Computed values

hydroxylated α-cristobalite SiO2(101) (single silanols, 4.9 OH/nm²), band of the C-H stretch of CH bonded to two C and O (3 modes per cell) at the reacting site after the step O-H* + Hf(OiPr)4 → O-Hf(OiPr)3* + iPrOH, 1.6 nm² cell / DFT (PBEsol) (remark: not checked against measurements; another conformer than in r2SCAN+rVV10; the product may have lower forms) / IR band intensity per simulation cell (electric field along the surface normal) 42 km/mol